Simulation summary

## AlCu2LaS4 (P3121)
r2SCAN+rVV10 results
net magnetization: 0.00 μ_B/atom

## O6Si2Ti (C2)
r2SCAN+U results
net magnetization: 0.00 μ_B/atom

## CuGa3O6 (Cm)
r2SCAN+U results
net magnetization: 0.00 μ_B/atom

## O33V2W10 (P-1)
HSE06 results
remark: the magnetic order is undecided
net magnetization: 0.00 μ_B/atom

## Zr4Rh2B11 (R-3m)
r2SCAN results
net magnetization: 0.00 μ_B/atom

## Au4Ta3W2 (I4/mmm)
r2SCAN results
net magnetization: 0.00 μ_B/atom

## CLiSi (P-3m1)
r2SCAN results
net magnetization: 0.00 μ_B/atom

## COs2SiW3 (Fd-3m)
PBEsol results
net magnetization: 0.00 μ_B/atom

## MgSO4 (magnesium sulfate) (I41/a)
r2SCAN results
net magnetization: 0.00 μ_B/atom

## AsCu24S5Se6 (P1)
PBEsol results
net magnetization: 0.00 μ_B/atom

## InS8Ta4 (R3m)
r2SCAN results
remark: the magnetic order is undecided
net magnetization: 0.08 μ_B/atom

## GaRh3Sb (P4/nmm)
r2SCAN results
net magnetization: 0.00 μ_B/atom

## Al3SSeTe (P-1)
HSEsol results
net magnetization: 0.00 μ_B/atom

## As3Ga5S3 (Pna21)
r2SCAN+rVV10 results
net magnetization: 0.00 μ_B/atom

## C6Hf4Sc4Sn (P2/m)
PBEsol results
net magnetization: 0.00 μ_B/atom

## Fe2Au (P4/nmm)
r2SCAN results
net magnetization: 1.93 μ_B/atom

## AuNb3 (P4/nmm)
r2SCAN results
net magnetization: 0.00 μ_B/atom

## ordered Cd0.25Zn0.75Se (I-42m)
r2SCAN+rVV10 results
net magnetization: 0.00 μ_B/atom

## Al2Cu6HfSi2Zn2 (Immm)
r2SCAN results
net magnetization: 0.00 μ_B/atom

## MgRu8Ga23 (C2/m)
r2SCAN results
net magnetization: 0.00 μ_B/atom

## SiO2 (silica) (C2/m)
BEEF-vdW results
net magnetization: 0.00 μ_B/atom

## N5ZnZr4 (Pmm2)
r2SCAN-L results
net magnetization: 0.00 μ_B/atom

## AsS3Ta20W4 (P4mm)
r2SCAN results
net magnetization: 0.00 μ_B/atom

## BaPbRu2Sc4 (Cmcm)
r2SCAN+rVV10 results
net magnetization: 0.00 μ_B/atom